First-principles data

formula  symmetry  case  method  remark  result
Si2GeSn  Pmm2  neutral Sn vacancy, under +1.5% of biaxial strain in the (001) plane ({001} on the underlying tetragonal axes), 32-atom cell, from the pure elements  LDA  doubtful: it includes the strain energy of another functional's geometry  formation enthalpy 2.85 eV
ordered In0.5Ga0.5S0.5Te0.5  P-3m1  -  r²SCAN+D3(BJ)  -  ΔEf -0.48 eV/atom